Q: What does DFT (r2SCAN) give for Lu4Te5 (space group I4/m, #87)?
A: The net magnetization is 0.00 μ_B/atom.

Q: What does DFT (r2SCAN) give for BHf9Re4 (space group P63/mmc, #194)?
A: The volume is 18.7 Å³ per atom.

Task: estimate the r²SCAN+rVV10 result for the La3NTe3 (100) surface (space group Pnma, #62).
Answer: γ_surf 0.38 J/m2

Task: estimate the DFT (r2SCAN) result for Ge2Re (space group Pnma, #62).
Answer: net magnetization 0.00 μ_B/atom